DFT results

With PBE, we obtain for LiCrAsBr in #156 a unit-cell edge length a of 3.688 Å and a lattice constant c of 6.632 Å.

Calculations on scheelite-type HfGeO₄(001) (10.6 Å film) with PBE0@PBE yield a theoretical minimum direct energy gap of 6.356 eV.